Calculated properties

compound, space group, case, method, remark, cell length c [angstrom], shortest Ge nearest-neighbour distance [angstrom], largest Ge–ligand distance in the first coordination shell [angstrom]
trigonal InGeCrF6, P3, uniaxial strain ∥ [11-20]: -0.75%, rVV10, doubtful, 5.255, 2.034, 2.040